Computed values

hydroxylated (0001) slab of hexagonal La₂O₃ (OH coverage: 10.0 nm⁻²), surface O atom (bonded to H and 2 La, and to Zn of the adsorbate; level with the adsorbate-free surface's top heavy atom; one of 3 alike) beside the adsorbed product of the step O-H* + ZnEt2 → O-ZnEt* + C2H6, surface coverage 0.83 nm⁻²; r²SCAN ΔSCF on r²SCAN+rVV10 geometries (remark: its lab check passed, but had no case like this; one of several forms of this termination; the surface is metastable, as it has a lower form; the substrate's O line converged slowly; the product may have lower forms); initial-state part of the O 1s shift (relative to the substrate's own line): 1.49 eV
silicon (100) surface (2×1) whose dimers each carry one hydrogen atom and one OH group, with all the groups on the same side of the row, O atom (in a molecule with no bond to the surface; bonded to C; accepting 2 H bonds from O) of intact adsorbed acetone, surface coverage 0.85 nm⁻²; r²SCAN ΔSCF on r²SCAN+rVV10 geometries (remark: not checked against measurements; the surface is metastable, as it has a lower form; at best metastable, as a reacted form is lower); initial-state part of the O 1s shift (relative to O bonded to C in gaseous acetone): 1.77 eV
amorphous Al₂O₃ capped with amorphous ZrO₂, O atom (bonded to 1 Al at 1.76 Å and 2 Zr at 2.00 to 2.39 Å; 2.1 Å from the defect's centre; 0.4 Å into the amorphous ZrO2 from the interface) at an O vacancy (charge +1; spin moment 1 μB; 0.5 Å into the amorphous Al2O3 from the interface) in a stack; PBEsol ΔSCF on HSE06 geometries (remark: atoms' shifts narrowly missed their lab check; one small model of the interface); initial-state part of the O 1s shift (relative to the same atom without the defect): 0.25 eV; final-state (screening) part of the O 1s shift (relative to the same atom without the defect): -0.01 eV
(101)-oriented α-cristobalite SiO₂ with a single-silanol surface concentration of 4.9 × 10¹⁴ cm⁻², O atom (in C4H10AlO3; bonded to H and O; donating an H bond to O) of the adsorbed product of the step O-AlEt2* + O3 → O-AlEt(CH2CH2-OOOH)* (earlier: AlEt3 monomer binds at O-H and loses Et as C2H6), surface coverage 0.61 nm⁻²; r²SCAN ΔSCF on r²SCAN+rVV10 geometries (remark: its lab check passed, but had no case like this; the product may have lower forms); initial-state part of the O 1s shift (relative to the substrate's own line): 1.25 eV
SiO2 on Si(111), O atom (bonded to 2 Si at 1.62 to 1.64 Å with an angle of 153°; 1.9 Å from the defect's centre; 1.0 Å into the amorphous SiO2 from the interface) at a Si vacancy (charge -1; spin moment 1 μB; 0.9 Å into the Si from the interface) in a stack; PBEsol ΔSCF on HSE06 geometries (remark: atoms' shifts narrowly missed their lab check; one small model of the interface; the carrier is trapped on other atoms nearby); initial-state part of the O 1s shift (relative to the mean line inside the amorphous SiO2 without the defect): -0.19 eV; final-state (screening) part of the O 1s shift (relative to the mean line inside the amorphous SiO2 without the defect): -0.98 eV
SiO₂-capped Si₀.₇₅Ge₀.₂₅(001) pseudomorphically strained to silicon, O atom (bonded to 2 Si at 1.65 Å with an angle of 125°; 2.5 Å from the defect's centre; 1.4 Å into the Si0.75Ge0.25 from the interface) at interstitial H (charge 0; spin moment 1 μB; 0.6 Å into the amorphous SiO2 from the interface) in a stack; PBEsol ΔSCF on HSE06 geometries (remark: atoms' shifts narrowly missed their lab check; one small model of the interface; the alloy is an ordered stand-in; includes a wider rearrangement of the stack); initial-state part of the O 1s shift (relative to the same atom without the defect): 0.42 eV; final-state (screening) part of the O 1s shift (relative to the same atom without the defect): -0.13 eV
Si₄O₅N₂-on-silicon system with (001) substrate orientation, O atom (bonded to 2 Si at 1.61 to 1.64 Å with an angle of 147°; 2.4 Å from the defect's centre; 0.6 Å into the amorphous Si4O5N2 from the interface) at a regular Si-Si bond with added F (charge 0; spin moment 1 μB; 0.9 Å into the Si from the interface) in a stack; PBEsol ΔSCF on HSE06 geometries (remark: atoms' shifts narrowly missed their lab check; one small model of the interface; a bond of the stack has broken); initial-state part of the O 1s shift (relative to the mean line inside the amorphous Si4O5N2 without the defect): -0.08 eV; final-state (screening) part of the O 1s shift (relative to the mean line inside the amorphous Si4O5N2 without the defect): -0.72 eV
hydroxylated (1̄11) surface of monoclinic ZrO₂ with 4.5 bridging OH groups per nm², O atom (bonded to N, and to Zr of the surface) of intact adsorbed N2O, surface coverage 0.75 nm⁻²; r²SCAN ΔSCF on r²SCAN+rVV10 geometries (remark: its lab check passed, but had no case like this); initial-state part of the O 1s shift (relative to the substrate's own line): 4.00 eV
hydroxylated monoclinic HfO₂ (1̄11) facet with 2.3 terminal OH and 2.3 μ-OH groups per nm², surface O atom (bonded to 3 Hf, and to Co of the adsorbate; 1.2 Å below the adsorbate-free surface's top heavy atom) beside the adsorbed product of the step Co(CO)3(NO) → Co(CO)2(NO)* + CO, surface coverage 0.76 nm⁻²; r²SCAN ΔSCF on r²SCAN+rVV10 geometries (remark: its lab check passed, but had no case like this; the product may have lower forms); initial-state part of the O 1s shift (relative to the substrate's own line): 0.51 eV
hydroxyl-covered anatase TiO₂(001) with a terminal OH density of 4.7 × 10¹⁴ cm⁻², O atom (in C6H18N3O3Ti; bonded to H and O; donating an H bond to O) of the adsorbed product of the step O-Ti(NMe2)3* + O3 → O-Ti(NMe2)2(NMeCH2-OOOH)* (earlier: Ti(NMe2)4 binds at O-H and loses NMe2 as HNMe2), surface coverage 0.78 nm⁻²; r²SCAN ΔSCF on r²SCAN+rVV10 geometries (remark: not checked against measurements; the real surface's full reconstruction is left out; the product may have lower forms); initial-state part of the O 1s shift (relative to O bonded to O in gaseous O3): -0.75 eV
overlayer of Al₂O₃ on (001)-oriented GaAs terminated by gallium atoms, O atom (bonded to 1 Al at 1.81 Å and 2 Ga at 1.91 Å; 1.9 Å from the defect's centre; 0.3 Å into the amorphous Al2O3 from the interface) at a Ga dangling bond (backed by two As and one O) (charge 0; spin moment 1 μB; 0.5 Å into the GaAs from the interface) in a stack; PBEsol ΔSCF on HSE06 geometries (remark: atoms' shifts narrowly missed their lab check; one small model of the interface); initial-state part of the O 1s shift (relative to the same atom without the defect): -0.01 eV; final-state (screening) part of the O 1s shift (relative to the same atom without the defect): -0.18 eV